Calculated properties

r2SCAN meta-GGA predicts that a freestanding 0.44-nm-diameter nanowire oriented along the [10-10] direction of MoP (P-6m2, no. 187) (periodic Mo3P3 cell of 6 atoms, competing spin-polarized solution, site moments reaching 0.59 μ_B and adding up to 0.24 μ_B per cell) (remark: partly reconstructed from the ideal cut; magnetic here, unlike the bulk, perhaps spuriously) has a relative energy per 6-atom cell (above its spin state with moments of up to 0.49 μB that sum to 0.79 μB) of 0.028 eV.